{"compound": "MnCoZn", "space_group": "No. 107", "method": "DFT-r2SCAN", "rigidity modulus [GPa]": 73.1, "modulus of elasticity [GPa]": 185, "ν": 0.26, "crystallographic density D_x [g/cm^3]": 7.92, "bulk modulus B [GPa]": 130, "universal anisotropy factor A_U": 2.7}
{"compound": "ordered Bi2Te1.5Se1.5", "space_group": "No. 8", "method": "r2SCAN+rVV10", "rigidity modulus [GPa]": 18.7, "modulus of elasticity [GPa]": 46.6, "ν": 0.24, "crystallographic density D_x [g/cm^3]": 7.53, "bulk modulus B [GPa]": 27.5, "universal anisotropy factor A_U": 1.7}
{"compound": "Ni2IrZn8", "space_group": "No. 12", "method": "DFT-r2SCAN", "rigidity modulus [GPa]": 50.5, "modulus of elasticity [GPa]": 135, "ν": 0.34, "crystallographic density D_x [g/cm^3]": 9.70, "bulk modulus B [GPa]": 137, "universal anisotropy factor A_U": 3.3}
{"compound": "BaCuF4", "space_group": "No. 36", "method": "DFT-r2SCAN", "rigidity modulus [GPa]": 26.2, "modulus of elasticity [GPa]": 68.8, "ν": 0.31, "crystallographic density D_x [g/cm^3]": 5.34, "bulk modulus B [GPa]": 61.0, "universal anisotropy factor A_U": 0.43}
{"compound": "β-KSiH3", "method": "DFT-r2SCAN", "rigidity modulus [GPa]": 9.6, "modulus of elasticity [GPa]": 23.3, "ν": 0.21, "crystallographic density D_x [g/cm^3]": 1.46, "bulk modulus B [GPa]": 13.4, "universal anisotropy factor A_U": 0.27}
{"compound": "YRh2PdB", "space_group": "No. 123", "method": "DFT-r2SCAN", "rigidity modulus [GPa]": 78.7, "modulus of elasticity [GPa]": 207, "ν": 0.31, "crystallographic density D_x [g/cm^3]": 9.23, "bulk modulus B [GPa]": 184, "universal anisotropy factor A_U": 0.50}
{"compound": "In4SnSe7", "space_group": "No. 7", "method": "r2SCAN+rVV10", "rigidity modulus [GPa]": 11.0, "modulus of elasticity [GPa]": 28.7, "ν": 0.30, "crystallographic density D_x [g/cm^3]": 5.05, "bulk modulus B [GPa]": 23.9, "universal anisotropy factor A_U": 0.84}
{"compound": "Ti2VAl", "space_group": "Fm-3m", "method": "DFT-r2SCAN", "rigidity modulus [GPa]": 62.3, "modulus of elasticity [GPa]": 159, "ν": 0.28, "crystallographic density D_x [g/cm^3]": 4.51, "bulk modulus B [GPa]": 120, "universal anisotropy factor A_U": 1.1}